DFT results

compound, symmetry, theory, remark, result
tetragonal Zn2CdMgTe4, No. 121, r²SCAN and r²SCAN+rVV10, signs depend on the cell's orientation, ionic contribution to the clamped EO tensor element r63 -0.43 pm/V; ionic contribution to the clamped EO tensor element r41 -0.23 pm/V
orthorhombic PbRb2O3, No. 36, r²SCAN, signs depend on the cell's orientation, ionic contribution to the clamped EO tensor element r23 1.28 pm/V; ionic contribution to the clamped EO tensor element r42 1.00 pm/V; ionic contribution to the clamped EO tensor element r51 -0.97 pm/V; ionic contribution to the clamped EO tensor element r13 -0.31 pm/V; ionic contribution to the clamped EO tensor element r33 -0.63 pm/V
orthorhombic ZnNa2SiO4, No. 33, r²SCAN, signs depend on the cell's orientation, ionic contribution to the clamped EO tensor element r42 1.07 pm/V; ionic contribution to the clamped EO tensor element r23 0.52 pm/V; ionic contribution to the clamped EO tensor element r51 -0.48 pm/V; ionic contribution to the clamped EO tensor element r13 -0.35 pm/V; ionic contribution to the clamped EO tensor element r33 0.00 pm/V
trigonal ZnS, No. 156, r²SCAN, signs depend on the cell's orientation, ionic contribution to the clamped EO tensor element r33 -0.49 pm/V; ionic contribution to the clamped EO tensor element r13 0.28 pm/V; ionic contribution to the clamped EO tensor element r51 0.28 pm/V; ionic contribution to the clamped EO tensor element r22 0.00 pm/V
tetragonal MgCu2SiTe4, No. 121, r²SCAN and r²SCAN+rVV10, signs depend on the cell's orientation, ionic contribution to the clamped EO tensor element r63 -0.41 pm/V; ionic contribution to the clamped EO tensor element r41 0.04 pm/V
Au2O(SeO3)2, Pba2, r²SCAN and r²SCAN+rVV10, signs depend on the cell's orientation, ionic contribution to the clamped EO tensor element r33 -1.03 pm/V; ionic contribution to the clamped EO tensor element r42 -0.36 pm/V; ionic contribution to the clamped EO tensor element r23 -0.35 pm/V; ionic contribution to the clamped EO tensor element r51 0.02 pm/V; ionic contribution to the clamped EO tensor element r13 0.23 pm/V
beta-CdP2, P43212, r²SCAN, signs depend on the cell's orientation, ionic contribution to the clamped EO tensor element r41 0.09 pm/V
tetragonal BeCu2SiS4, No. 121, r²SCAN, signs depend on the cell's orientation, ionic contribution to the clamped EO tensor element r63 -0.03 pm/V; ionic contribution to the clamped EO tensor element r41 -0.33 pm/V